We ran DFT-HSE06 on an O dangling bond (backed by one Ge) with added H near the interface of GeO2 on Ge(001) (at a depth of 5.0 Å in amorphous GeO2 from interface 2) (remark: one site in one model; a lower structure may be missing; not checked against measurements) and found that its passivation reaction energy (negative if exothermic) exchanging atoms with H2 molecules (Fermi level at mid-gap of Ge) is -2.71 eV.
We ran DFT-r2SCAN on an O vacancy with added H near the interface of amorphous HfO2 on amorphous SiO2 (1.5 Å into the amorphous SiO2 from interface 1) (remark: one site in one model; not checked against measurements) and found that its passivation reaction energy (negative if exothermic) exchanging atoms with H2 molecules (Fermi level at mid-gap of amorphous HfO2) is -0.89 eV.